Computed values

We ran HSE03 on intermetallic CrRh$_{2}$Sn (I4/mmm) (+2% [110] uniaxial strain) and found that its computed band gap is 0.00 eV.

We ran rev-vdW-DF2 on Zr$_{2}$Ni$_{2}$Si (zirconium nickel silicide) (Immm) and found that its computed band gap is 0.00 eV.

When Cd$_{3}$BeTe$_{3}$S (Cm) (fixed BeZn$_{3}$Te$_{3}$S cell) is calculated with vdW-DF3-opt2, the computed band gap is 1.30 eV.

When Cu$_{2}$Rb$_{2}$OSe (Amm2) is calculated with DFT-HSE06, the computed band gap is 2.32 eV.

We ran MS-PBEl on intermetallic ZrIn$_{3}$ (I4/mmm) (+1.2% isotropic strain within the (001) plane) and found that its computed band gap is 0.00 eV.

We ran DFT-PBEsol on SnSiO4 (I-4) and found that its computed band gap is 3.29 eV.

When intermetallic TiFeIrZn (F$\bar{4}$3m) is calculated with DFT-r2SCAN (remark: doubtful), the computed band gap is 0.00 eV.

We ran DFT-HSE06 on Cd$_{4}$SnSe$_{2}$Te$_{3}$ (Cm) (fixed SnGe$_{4}$Se$_{2}$Te$_{3}$ cell) and found that its computed band gap is 0.00 eV.